{"compound": "scission of chemisorbed RuH2(PF3)3 into adsorbed RuH(PF3)3 and adsorbed H on CsCl-type RuSi(110) with Ru/Si termination", "method": "harmonic transition-state theory on r²SCAN+rVV10//rev-vdW-DF2", "remark": "the same calculation in rev-vdW-DF2 missed its lab check on barriers", "log10 of the forward rate constant in s⁻¹ at 200 °C": 10.3, "log10 of the forward rate constant in s⁻¹ at 300 °C": 10.8, "log10 of the forward rate constant in s⁻¹ at 400 °C": 11.2, "log10 of the backward rate constant in site⁻¹ s⁻¹ at 300 °C and unit coverages": 6.9}
{"compound": "the aqueous conversion of [In(C4H4O6)(OH)(H2O)2] (octahedral, singlet, ligand bound by 1 alcohol OH and 2 carboxyl O, protonated at alcohol O and coordinated alcohol O) to [In(C4H4O6)(OH)(H2O)4] (octahedral, singlet, ligand bound by 1 carboxyl O, protonated at alcohol O ×2)", "system": "balanced by liquid water; ligand, in any protonation state: L-tartrate", "method": "ωB97M-V/SMD//B3LYP-D4 with 12 explicit outer waters and a learned potential's vibrations", "remark": "not checked against measurements; unsure by about 10 kJ/mol", "standard Gibbs energy change (ΔG°, 25 °C) [kJ/mol]": 1.0}
{"compound": "amorphous 1:3:2 indium-gallium-zinc oxide", "system": "O atom (neighbours Ga at 1.86 Å (which has 5 O), Zn at 2.00 Å (5 O), In at 2.20 Å (6 O), Zn at 2.40 Å (4 O); 2.91 Å from the defect) at interstitial H (charge -1; as H on metal; nearest metals Zn at 1.6 Å, Ga at 2.2 Å, Zn at 2.7 Å, Ga at 2.9 Å and In at 3.0 Å)", "method": "r²SCAN", "remark": "not checked against measurements; a learned potential made the glass; usually not the lowest form at this charge; without the cell's charged background, about 0.2 eV higher per unit of positive charge; with the core hole its sign may differ", "initial-state O 1s core-level binding energy shift relative to the O average in the defect-free film [eV]": 0.08, "change in the atom's initial-state O 1s binding energy on introducing the defect [eV]": -0.61}
{"compound": "PH3 adsorbed on Si(100)-(2×1), with one F on each dimer atom", "system": "coverage 0.85 per nm², intact", "method": "r²SCAN+rVV10", "net charge of the adsorbed species by Bader partitioning [e]": 0.09, "vacuum level shift upon adsorption [eV]": -0.49}